CdZnSn2O6 (R3), -0.5% biaxial strain in the (0001) plane
functional: DFT-PBEsol
strain-induced change in total energy: 0.716 meV/atom
mean biaxial stress (tension positive): -1.663 GPa

Pb3ZrTi2O9 (Pm, monoclinic), strained +4.5% in shear between [100] and [010]
functional: MACE-MPA-0 (machine-learned potential)
strain-induced change in total energy: 4.707 meV/atom
shear component of the stress tensor: 2.265 GPa

cesium oxide (Cs2O) (R-3m, rhombohedral), strained +3% in shear between [0001] and [1-100]
functional: DFT-PBE
strain-induced change in total energy: 0.022 meV/atom
shear component of the stress tensor: 0.006 GPa

Ge2PBr, sheet, -2% biaxial strain in its plane
functional: DFT-PBEsol
strain-induced change in total energy: 4.902 meV/atom
average in-plane stress (tensile positive): -1.980 N/m

Ti2S3O (Amm2, orthorhombic), -0.8% strain applied along the [010] axis
functional: DFT (r2SCAN)
remark: doubtful: it includes the strain energy of another functional's geometry
strain-induced change in total energy: 2.006 meV/atom

β′-MoO3 (P21/c), +1% biaxial strain in the (001) plane, other dimensions held
functional: DFT-PBEsol
strain-induced change in total energy: 0.758 meV/atom
mean biaxial stress (tension positive): 0.905 GPa

HfNiGe (F-43m, cubic), biaxial ε∥ = -2%, (001) plane
functional: DFT-PBEsol
strain-induced change in total energy: 12.83 meV/atom
mean biaxial stress (tension positive): -6.469 GPa

TiTaW2Co12 (Amm2, orthorhombic), biaxial ε∥ = +1.5%, (001) plane
functional: EAM (force field)
strain-induced change in total energy: 5.377 meV/atom
mean biaxial stress (tension positive): 4.581 GPa